First-principles data

## isolated slab with 8 metal-atom layers built from bulk ferroelectric Pca21 HfO2 in the (110) orientation, polar axis: c, biaxial strain: -3%, adsorbates: none
r2SCAN+rVV10 results
remark: not checked against measurements; it may have no barrier to the lower form; only metastable
mean cation Bader charge in cation layer 1 (counted from the surface, mean of both faces): 2.57 e
mean cation Bader charge in cation layer 2 (counted from the surface, mean of both faces): 2.63 e
mean cation Bader charge in cation layer 3 (counted from the surface, mean of both faces): 2.65 e
mean cation Bader charge in cation layer 4 (counted from the surface, mean of both faces): 2.65 e

## free-standing (100) slab of monoclinic (P21/c) Hf0.5Zr0.5O2 with 6 cation layers, alternating Hf and Zr planes, 3 H2O adsorbed per 27 Å² cell on each surface
r2SCAN+rVV10 results
remark: not checked against measurements
mean cation Bader charge in cation layer 1 (counted from the surface, mean of both faces): 2.67 e
mean cation Bader charge in cation layer 2 (counted from the surface, mean of both faces): 2.67 e
mean cation Bader charge in cation layer 3 (counted from the surface, mean of both faces): 2.66 e

## isolated slab with 5 metal-atom layers built from bulk ferroelectric Pca21 ZrO2 in the (111) orientation, polar axis: c, biaxial strain: +1.5%, adsorbates: none
r2SCAN+rVV10 results
remark: not checked against measurements
mean cation Bader charge in cation layer 1 (counted from the polarization's positive face): 2.64 e
mean cation Bader charge in cation layer 2 (counted from the polarization's positive face): 2.68 e
mean cation Bader charge in cation layer 3 (counted from the polarization's positive face): 2.68 e
mean cation Bader charge in cation layer 4 (counted from the polarization's positive face): 2.69 e
mean cation Bader charge in cation layer 5 (counted from the polarization's positive face): 2.65 e

## unsupported ultrathin film of rutile-phase GeO2 (P42/mnm) consisting of 6 cation planes parallel to (100), no adsorbates
r2SCAN+rVV10 results
remark: not checked against measurements
mean cation Bader charge in cation layer 1 (counted from the surface, mean of both faces): 2.45 e
mean cation Bader charge in cation layer 2 (counted from the surface, mean of both faces): 2.58 e
mean cation Bader charge in cation layer 3 (counted from the surface, mean of both faces): 2.59 e

## free-standing brookite TiO2 nanosheet with (100) faces and 6 cation layers, Miller indices refer to a 9.2 × 5.4 × 5.1 Å cell, 1 O per 28 Å² cell on each surface replaced by 2 Cl each
r2SCAN+rVV10 results
remark: not checked against measurements
mean cation Bader charge in cation layer 1 (counted from the surface, mean of both faces): 2.22 e
mean cation Bader charge in cation layer 2 (counted from the surface, mean of both faces): 2.35 e
mean cation Bader charge in cation layer 3 (counted from the surface, mean of both faces): 2.35 e

## free-standing (110) film of 3 cation layers cut from zinc blende (F-43m) AlN, pristine surface, indexed using lattice parameters 4.4, 4.4 and 4.4 Å
r2SCAN+rVV10 results
remark: not checked against measurements
mean cation Bader charge in cation layer 1 (counted from the surface, mean of both faces): 2.34 e
mean cation Bader charge in cation layer 2 (counted from the surface, mean of both faces): 2.41 e

## substrate-free alpha-Al2O3 film (R-3c corundum) with (01-12) orientation and 8 layers of cations, Miller indices referred to a 4.8 × 4.8 × 13.0 Å cell, 1 H2O adsorbed per 24 Å² surface cell on each side
r2SCAN+rVV10 results
remark: not checked against measurements
mean cation Bader charge in cation layer 1 (counted from the surface, mean of both faces): 2.51 e
mean cation Bader charge in cation layer 2 (counted from the surface, mean of both faces): 2.52 e
mean cation Bader charge in cation layer 3 (counted from the surface, mean of both faces): 2.52 e
mean cation Bader charge in cation layer 4 (counted from the surface, mean of both faces): 2.52 e

## a free-standing (-201) film of 6 cation layers cut from β (C2/m) Ga2O3, indexed on a 12.2 × 3.0 × 5.8 Å cell, at -2% biaxial strain, bare
r2SCAN+rVV10 results
remark: not checked against measurements
mean cation Bader charge in cation layer 1 (counted from the surface, mean of both faces): 1.94 e
mean cation Bader charge in cation layer 2 (counted from the surface, mean of both faces): 1.93 e
mean cation Bader charge in cation layer 3 (counted from the surface, mean of both faces): 1.95 e

## unsupported (11-20) nanosheet of 16 cation layers taken from the wurtzite polymorph of GaN (P6_3mc), no adsorbates
r2SCAN+rVV10 results
remark: not checked against measurements
mean cation Bader charge in cation layer 1 (counted from the surface, mean of both faces): 1.52 e
mean cation Bader charge in cation layer 2 (counted from the surface, mean of both faces): 1.62 e
mean cation Bader charge in cation layer 3 (counted from the surface, mean of both faces): 1.61 e
mean cation Bader charge in cation layer 4 (counted from the surface, mean of both faces): 1.62 e
mean cation Bader charge in cation layer 5 (counted from the surface, mean of both faces): 1.62 e
mean cation Bader charge in cation layer 6 (counted from the surface, mean of both faces): 1.62 e